orthorhombic MgRh2IrGe2 (magnesium rhodium iridium germanide) in Pnma was studied in DFT-r2SCAN, where its volume equals 15.1 Å³ per atom. cubic intermetallic NdYMg6 in P-43m was studied in BEEF-vdW, where its density equals 2.99 g/cm³, its energy above competing phases equals 89 meV/atom and its states at Fermi level equals 0.64 per eV per atom.